Computed values

When the complex formed by a carbon substitutional on silicon and a boron substitutional on silicon in beta-Si3N4 (net spin 1 μB at charge 0 and 0 μB at charge -1, in a metastable form at charge -1) is calculated with HSE06 + one-dimensional multiphonon theory (remark: the pair isn't bound at some charges; from an extrapolated curve; such values missed their lab check badly, and real capture can be far faster), the hole capture cross-section σp at 450 K via direct multiphonon emission, defect charge q = -1 before capture is 1.3e-14 cm².